Calculated properties

ordered In0.75Ga0.25P (P-43m, cubic) by perturbation theory (r²SCAN) => high-frequency dielectric constant ε∞ used in the AMSET calculation 9.7
tetradymite (Bi2Te2S), temperature: 600, bands: hse06, carriers: holes, doping: 19 by perturbation theory (r²SCAN) => high-frequency dielectric constant ε∞ used in the AMSET calculation 17.7
Bi2AsS2 (C2/m) by perturbation theory (r²SCAN) => high-frequency dielectric constant ε∞ used in the AMSET calculation 15.1
wurtzite cadmium monosulfide, temperature: 900, bands: hse06, carriers: holes, doping: 19 by perturbation theory (r²SCAN) => high-frequency dielectric constant ε∞ used in the AMSET calculation 5.4
Cu2MgSiTeSe3 (Cm) by perturbation theory (r²SCAN) => high-frequency dielectric constant ε∞ used in the AMSET calculation 7.7
silver aluminum ditelluride (AgAlTe2) (I-42d, tetragonal), temperature: 600, bands: hse06, carriers: electrons, doping: 19 by perturbation theory (r²SCAN) => high-frequency dielectric constant ε∞ used in the AMSET calculation 7.6
α-LiFeO2-type lithium indate by perturbation theory (r²SCAN) => high-frequency dielectric constant ε∞ used in the AMSET calculation 4.0
RbGe (I41/acd) by perturbation theory (r²SCAN) => high-frequency dielectric constant ε∞ used in the AMSET calculation 6.4
Cu2SiSe2S (Cmc2_1, orthorhombic) by perturbation theory (r²SCAN) => high-frequency dielectric constant ε∞ used in the AMSET calculation 9.0
alpha-germanium(II) sulfide by perturbation theory (r²SCAN) => high-frequency dielectric constant ε∞ used in the AMSET calculation 10.6
NaAgGa2O4 (I-4, tetragonal) by perturbation theory (r²SCAN) => high-frequency dielectric constant ε∞ used in the AMSET calculation 3.7
LaPN2 (C2/c, monoclinic) by perturbation theory (r²SCAN) => high-frequency dielectric constant ε∞ used in the AMSET calculation 5.9
GaOF (Pmn2_1, orthorhombic) by perturbation theory (r²SCAN) => high-frequency dielectric constant ε∞ used in the AMSET calculation 3.1
AgGa3As2Se2 (P-4m2, tetragonal) by perturbation theory (r²SCAN) => high-frequency dielectric constant ε∞ used in the AMSET calculation 9.9
RbMg4P3 (P4/mmm, tetragonal) by perturbation theory (r²SCAN) => high-frequency dielectric constant ε∞ used in the AMSET calculation 5.8
CuGa5Te8 (P-42m, tetragonal) by perturbation theory (r²SCAN) => high-frequency dielectric constant ε∞ used in the AMSET calculation 10.7
Cd4Te3Se (Pmm2) by perturbation theory (r²SCAN) => high-frequency dielectric constant ε∞ used in the AMSET calculation 7.3
Sr3TaSb3O (Pnma) by perturbation theory (r²SCAN) => high-frequency dielectric constant ε∞ used in the AMSET calculation 8.0
Ruddlesden-Popper Ba2PbO4 (I4/mmm) by perturbation theory (r²SCAN) => high-frequency dielectric constant ε∞ used in the AMSET calculation 4.6
half-Heusler ScNiBi (F-43m) by perturbation theory (r²SCAN) => high-frequency dielectric constant ε∞ used in the AMSET calculation 19.1
Sr2ZnS3 (Pnma) by perturbation theory (r²SCAN) => high-frequency dielectric constant ε∞ used in the AMSET calculation 4.9
InGeSe3 (R-3), temperature: 600, bands: hse06, carriers: electrons, doping: 19 by perturbation theory (r²SCAN) => high-frequency dielectric constant ε∞ used in the AMSET calculation 8.2
LiGe3SbTe5 (R3m) by perturbation theory (r²SCAN) => high-frequency dielectric constant ε∞ used in the AMSET calculation 29.9
ordered ZnSe0.5S0.5 (P-4m2, tetragonal) by perturbation theory (r²SCAN) => high-frequency dielectric constant ε∞ used in the AMSET calculation 5.9